Cs2SnPbSe6 [P1], +2% biaxial strain in the (001) plane, other dimensions held
functional: DFT-r2SCAN
avg. NN distance rNN: 2.790 Å
minimum distance from Se to its nearest neighbors: 2.391 Å
distance from selenium to the furthest atom in its first coordination sphere: 2.855 Å